First-principles data

defect complex of an oxygen vacancy and an added nitrogen atom near the a-HfO2/a-In2O3 heterointerface, 2.0 Å from interface 1 on the amorphous HfO2 side by HISS (remark: one site in one model; one charge is only metastable; includes a wider rearrangement of the stack; the same calculation in HSE06 missed its lab check) → thermodynamic transition level ε(+1/0) relative to the valence band maximum of amorphous In2O3 3.17 eV